Calculated properties

PBEsol run on NbMo (Cmme) finished: density of states within about 0.2 eV of the Fermi level = 0.632 states/eV per atom, mean Fermi velocity = 6.354 10⁵ m/s, shear modulus (Hill average) = 88.34 GPa, Young's modulus (Hill average) = 234.8 GPa, Poisson's ratio (Hill average) = 0.329, longitudinal speed of sound in a polycrystal = 6.007 km/s
PBE run on TiTaCu2 (P-6m2) finished: density of states within about 0.2 eV of the Fermi level = 1.040 states/eV per atom